Computed values

(0001)-oriented GaN with NH2 (θ = 0.75) and NH3 (θ = 0.25) on separate top Ga atoms, after Cl-for-NH2 substitution at an areal density of 1.0 × 10¹⁴ cm⁻², in-plane supercell area: 1.05 nm2 | r2SCAN+rVV10 (remark: the polar slab has an unscreened field) | mean net atomic charge (Bader) before modification, surface Ga that gains 1 added Cl neighbors: 1.69 e | mean net atomic charge (Bader) after modification, surface Ga with 1 added Cl neighbours: 1.65 e | initial mean bond distance to back-bonded N neighbours, intact bonds, for surface Ga that takes up 1 added Cl: 1.948 Å | mean bond distance from surface Ga carrying 1 added Cl to its back-bonded N neighbors, intact bonds, after modification: 1.919 Å